First-principles data

With r2SCAN+rVV10, we obtain for the reaction O-Zr(C5H5)(NMe2)2* + O3 → O-Zr(NMe2)2(C5H5O3)* (oxidant's insertion; following O-H* + ZrCp(NMe2)3 → O-Zr(C5H5)(NMe2)2* + HNMe2; the grafted Zr is bonded to one O of the surface) on α-cristobalite SiO2(101) with 4.9 single silanols per nm² (1.63 nm² cell) a zero-point vibrational contribution to the energy of the activated complex, relative to the separated reactants of 0.03 eV and a zero-point energy correction to the reaction energy from the separated reactants to the product of 0.11 eV.
With r2SCAN+rVV10, we obtain for the reaction Si-N + HF → Si-F + H-N of one molecule with one Si-N bond in amorphous Si2N2O (at one 1.75 Å bond picked as typical, with the attacked Si bonded to 2 O and 2 N, and the leaving N to 3 Si at angles of 131° and 132° to the bond) (remark: a learned potential made the glass; rough, as the saddle's unstable mode wasn't resolved) a ΔZPE‡ relative to the separated gas molecule and glass host of 0.03 eV.
With r2SCAN+rVV10, we obtain for the reaction Si-N + NH3 → Si-NH2 + H-N of one molecule with one Si-N bond in hydrogenated amorphous SiCN with 39 atomic percent hydrogen (simulated as Si₃₆N₂₂C₂₈H₅₄) (one typical scissile bond (1.72 Å), attack at Si bearing 3 N and 1 C, leaving-group N attached to 1 H and 2 Si at 118° and 128° to the scissile bond) (remark: the glass is a bond-switching model; other bonds change too; the highest of 2 saddles; rough, as the saddle's unstable mode wasn't resolved) a ΔZPE‡ relative to the separated gas molecule and glass host of 0.10 eV.
With r2SCAN+rVV10, we obtain for the reaction Si-O + NH3 → Si-NH2 + H-O of one molecule with one Si-O bond in MgSiO₃ glass (one bond chosen as representative, 1.63 Å long, coordination 4 O at the attacked Si and 2 Si at the leaving O, angle at that O 125°) (remark: a learned potential made the glass; other bonds change too; rough, as the saddle's unstable mode wasn't resolved) a ΔZPE‡ relative to the separated gas molecule and glass host of 0.04 eV.